rev-vdW-DF2 gives the dissociation of adsorbed MoO((CH3)3CN) into adsorbed MoO and adsorbed (CH3)3CN on Mo(111) a Mo-N bond length in the transition state (breaking bond) of 3.19 Å, an abs(ν_imag) at the TS, rigid slab of 26 cm^-1, a net atomic Bader charges summed over the adsorbate in the transition state of -1.47 e and a ΔE_ZPE‡ for the forward reaction of -0.03 eV. HSE06 on r²SCAN geometries gives a Ga atom (bonded to 4 O at 1.81 to 1.97 Å) in low-density amorphous InGaZnO4 (4.75 g/cm³) (defect-free quenched configuration #7) (remark: such values missed their lab check; a learned potential made the glass) a ⁷¹Ga quadrupole coupling C_Q (eQV_zz/h) of 49.8 MHz. transition-state theory on r²SCAN+rVV10 predicts that 1,3-diisopropylimidazol-2-ylidene adsorbed on amorphous SiO2 with 4.1 OH/nm² (10 Pa gas pressure, 1.45 nm² cell) (remark: not checked against measurements; one patch of a glass that a learned potential made; the slab has a lower form) has a log₁₀ of the equilibrium fractional surface coverage of the undissociated molecule at 250 °C, reactions excluded of -0.1. LDA gives SnS-structured monolayer GeS (at -1% biaxial strain, in a form with the polar displacement turned along the zigzag axis, on the polar form's lattice) (remark: not checked against measurements) a total energy minus that of the polar form of 59.87 meV per 4-atom cell. PBE0-D3(BJ)//ωB97X-D3(BJ) predicts that the product-side complex on the gas-phase ligand-exchange pathway from SiF4 + Al(CH3)2Cl to SiClF3 + Al(CH3)2F (singlet state) (remark: not checked against measurements) has an enthalpy change from the free reactants at 298 K of 6.8 kJ mol⁻¹. r²SCAN+rVV10 gives a free-standing (100) film of 6 cation layers cut from θ (C2/m) Al2O3 (indexed on a 11.8 × 2.9 × 5.6 Å cell, 2×1 cell, with 1 H2O taken up on each face per 33 Å² cell) (remark: not checked against measurements) a separation of cation layers 1 and 2 (layer 1 outermost, mean of the two faces) of 2.842 Å, a separation of cation layers 2 and 3 (layer 1 outermost, mean of the two faces) of 2.853 Å and a separation of cation layers 3 and 4 (layer 1 outermost, mean of the two faces) of 2.843 Å. rev-vdW-DF2//r²SCAN+rVV10 gives RuO4 adsorbed on a full inhibitor layer of HCOOH (bound by HCOOH → CHO2* + ½ H2; 7.6 per nm²) on Ru (0001), bare (A = 1.57 nm² per cell) (remark: not checked against measurements) a non-dissociative adsorption energy (negative if bound) of -1.09 eV. RPBE//r²SCAN+rVV10 predicts that the etch step NF3(g) → F (on 1 Ti) + NF2 (on 1 Ti), where the NF2 is held only through its F, with no bond from its N to the surface (NF3 breaking its N-F bond) on (001)-oriented tetragonal SrTiO3 with a clean TiO2-terminated surface (surface area of 1.21 nm² per cell) (remark: not checked against measurements; its electronic state is in doubt) has an activation energy from the adsorbed state of 0.28 eV, a TS energy relative to separated reactants of 0.37 eV and a largest cumulative energy rise between any state and a later one on the reaction pathway of 0.37 eV. PBEsol on HSE06 geometries predicts that C on Si's site next to Zn on Si's site in diamond cubic Si (Fd-3m) (charge -1, spin 1/2, about Cs symmetry, nucleus: Si with 3 Si at 2.33 to 2.37 Å and 1 Zn at 2.51 Å, with the most spin, mean of 2 alike) (remark: the isotropic part lacks core polarization) has an isotropic hyperfine constant a(²⁹Si) of -89.8 MHz and an axial component b of the ²⁹Si hyperfine tensor (A∥ = a + 2b) of -17.8 MHz. PBEsol gives Bi_3 cluster adsorbed on Cu(111) (lowest-energy isomer identified, without surface reaction) (remark: the same calculation in r2SCAN+rVV10 missed its lab check) an energy gain per atom on clustering of isolated adatoms (positive if clustering is favourable) of 0.30 eV, an adatom detachment energy (one atom, final state an isolated adatom) of 0.54 eV and a binding energy per atom relative to free atoms (positive = bound) of 3.56 eV. r2SCAN gives wurtzite GaN with Be on 18.8% of the cation sites and compensating vacancies on 6.25% of the N sites (zero external stress, random alloy modelled by one Ga39Be9N45 SQS, no domain walls) (remark: not checked against measurements) a piezoelectric coefficient e33 of 0.71 C/m², a piezoelectric coefficient e31 of -0.42 C/m², a piezoelectric coefficient e15 of -0.23 C/m² and a clamped-film piezoelectric coefficient e31,f of -0.61 C/m². r²SCAN+rVV10 predicts that pseudomorphic Ru on bare TiN(111), ending in Ti (2 monolayers) (remark: the slab's magnetism may be an artefact) has a Φ of 4.49 eV, a d_min between first-ML atoms and substrate Ti of 2.71 Å, an average Bader charge of the first-layer atoms of -0.54 e, an unsigned Hirshfeld spin moment per atom in the outermost layer of 0.00 μ_B and a top-layer d-band centroid relative to the Fermi energy of -1.29 eV.